First-principles data

Q: What does HISS give for interstitial hydrogen near the interface of a HfO₂/SiO₂ stack on Si₀.₇₅Ge₀.₂₅(001) strained to the Si lattice (0.4 Å into the Si0.75Ge0.25 from interface 4, the lower (001) face of Si0.75Ge0.25 against SiO2, bonded to 2 Si at charge +1, bonded to 1 Si at charge -1, Fermi level at the VBM of Si0.75Ge0.25, against H2 molecules) (remark: one site in one model; not checked against measurements)?
A: The ΔE_f, charge state +1 is 0.43 eV, the ΔE_f, charge state 0 is 1.35 eV and the ΔE_f, charge state -1 is 1.74 eV.

Task: estimate the rev-vdW-DF2 on r2SCAN+rVV10 geometries result for one Xe atom in a-BN with sp² hybridization (lowest-energy site in one cell, centered 2.71 Å from the nearest atom of the pristine glass, shortest contact Xe–N 3.07 Å) (remark: not checked against measurements; the glass is a bond-switching model).
Answer: insertion energy (from the gas phase, negative when bound) 0.80 eV

Q: What does transition-state theory on HSE06-D3(BJ)//r2SCAN+rVV10 give for the reaction [C5H9O2]* + MoO2Cl2 → Cl* + [C5H9O2]MoO2Cl at a full inhibitor layer of pivalic acid (bound by tBuCOOH + OH* → C5H9O2* + H2O; 2.8 per nm²), less one molecule per cell, on non-crystalline SiO₂ with 4.1 surface OH groups per square nanometer (1.45 nm² periodic slab, gas held at 10 Pa) (remark: not checked against measurements; one patch of a glass that a learned potential made; the slab has a lower form; with estimated vibrations)?
A: The log10 of the site-normalized net reaction rate in s⁻¹ at 250 °C, with competing channels neglected is -11.1, the log10 of the site-normalized net reaction rate in s⁻¹ at 400 °C, with competing channels neglected is -8.9 and the log10 of the site-normalized net reaction rate in s⁻¹ at 550 °C, with competing channels neglected is -7.4.

Task: estimate the r2SCAN with half a core hole result for an O atom (neighbours Ga at 1.81 Å (which has 4 O), Zn at 1.96 Å (4 O), Zn at 1.96 Å (4 O); 2.81 Å from the defect) at an O vacancy (charge 0; the missing O was bonded to 1 In, 1 Ga and 2 Zn; nearest metals In at 1.7 Å, Ga at 1.7 Å, Zn at 2.4 Å, Zn at 2.8 Å and In at 3.6 Å) in glassy InGaZnO₄ (smeared by 1 eV, energy axis anchored to the peak position measured for ZnO) (remark: not checked against measurements; a learned potential made the glass).
Answer: O K-edge absorption intensity at the top of peak 1 of 3 (as a cross section) 0.94 Mb, oxygen K-edge photoabsorption cross section at peak 2 of 3 0.96 Mb and peak absorption cross section σ_peak at the oxygen K edge (3rd peak out of 3) 0.57 Mb

Q: What does CCSD(T)//ωB97X-D3(BJ) give for gaseous TiCl(OMe)2 (name: chlorodimethoxotitanium) (remark: not checked against measurements; a large triples correction)?
A: The vertical ionization potential is 7.53 eV.

Task: estimate the r2SCAN+rVV10 result for Ru_5 on TiN(111):O, with O in all sites of the next N layer (energetically preferred flat adsorption geometry) (remark: an idealized termination).
Answer: minimum Ru-Ru interatomic distance in the cluster 2.26 Å, shortest bond length to surface O 1.94 Å, Bader net charge on the supported cluster (positive = electron-deficient) 1.69 e, net Hirshfeld spin moment of the cluster 0.4 Bohr magnetons and cluster/support interaction energy with the isolated cluster kept at its adsorbed geometry (positive for attraction) 4.83 eV

Q: What does RPBE//rev-vdW-DF2 give for the surface step WH₂* + H* → WH* + H₂* on the (110) face of tungsten (remark: this method puts whole depositions too far uphill)?
A: The energy change of the surface reaction, each species adsorbed on its own is 1.26 eV.

Q: What does RPBE//r2SCAN+rVV10 give for the reaction GaCH3(g) → GaCH3* (adsorption of a growth species) on bare InN(101̄0) surface (surface cell area 1.61 nm²) (remark: not checked against measurements)?
A: The E_ads (negative for exothermic adsorption) is -2.15 eV.

Q: What does r2SCAN+SOC + Boltzmann transport with a constant mean free path give for bcc niobium metal (geometry optimized at the r²SCAN level) (remark: the same calculation in r2SCAN missed its lab check)?
A: The ordinary R_H (295 K, B → 0) is 0.950 ×10⁻¹⁰ m³/C.

Task: estimate the r2SCAN+rVV10 result for the reaction N-H* + MoO2Cl2 → N-MoO2Cl* + HCl at a full inhibitor layer of pinacolborane (bound by HBpin + H* → BC6H12O2* + H2; 1.7 per nm²) on amorphous Si₃N₄, surface groups: 4.3 NH₂/nm² + 4.3 NH/nm² (1.16 nm² surface unit cell) (remark: not checked against measurements; its edge-sharing tetrahedra may be unusually reactive; one patch of a glass that a learned potential made; the slab has a lower form).
Answer: reaction energy from the separated reactants to the separated products 0.19 eV

Task: estimate the LDA on PBEsol geometries result for randomly distributed substitutional B on Si sites in molybdenum disilicide (MoSi₂) (I4/mmm) (12.2 defects per 100 lattice sites, i.e. 18% of the Si sublattice).
Answer: Fermi-level DOS per atom 0.33 states/(eV atom)

Task: estimate the PBEsol on r2SCAN+rVV10 geometries result for a free-standing (111) slab of cubic (Fm-3m) HfO₂ with 5 cation layers (bare slab, symmetry preserved) (remark: not checked against measurements).
Answer: energy of the uncleaved crystal above the bulk monoclinic phase (space group P21/c) 203.4 meV per cation

Task: estimate the a collision-limit estimate on CCSD(T)//PBE0-D3(BJ) result for the gas-phase reaction WPhF5 → WF5 + Ph (remark: not checked against measurements).
Answer: log10(k∞,max/s⁻¹) at 200 °C -7.0, log10(k∞,max/s⁻¹) at 300 °C -2.3 and log10(k∞,max/s⁻¹) at 400 °C 0.9

Q: What does r2SCAN+rVV10//rev-vdW-DF2 give for the elementary step Rh(CH₂CHCH₂)₃* → Rh(CH₂CHCH₂)₂* + CH₂CHCH₂* on Rh(111) at an H precoverage of 12.7 nm⁻² (1.57 nm² surface supercell) (remark: the same calculation in rev-vdW-DF2 missed its lab check on clean surfaces' barriers; DFT didn't follow the whole path; the slab's lower magnetic state isn't used)?
A: The activation energy from the adsorbed reactant is 0.24 eV.

Task: estimate the r2SCAN+rVV10 result for La-doped monoclinic HfO₂ (P21/c) with La on 6.25% of cation sites and charge-compensating vacancies on 1.56% of O sites (epitaxially strained to the (111) plane of the polar phase at +2% biaxial strain, in its own lowest-energy orientation, single Hf₃₀La₂O₆₃ SQS).
Answer: mean Born charge of lanthanum 4.31 e, mean Born charge of hafnium 5.13 e and mean Born charge of oxygen -2.58 e

Task: estimate the harmonic transition-state theory on rev-vdW-DF2 result for the reaction Ir(acac)3* → Ir(CH3C(O)CC(CH3)O)(acac)2* + H* on Ir(111) precovered with 7.4 Si per nm² (1.61 nm² cell, acac: acetylacetonate) (remark: this method missed its lab check on clean surfaces' barriers; may be too fast, as any rise to the separated fragments isn't counted).
Answer: log10 of the forward rate constant in s⁻¹ at 200 °C 5.9, log10 of the forward rate constant in s⁻¹ at 300 °C 7.2, log10 of the forward rate constant in s⁻¹ at 400 °C 8.2 and log10 of the reaction probability per gas-surface collision at 300 °C 0.0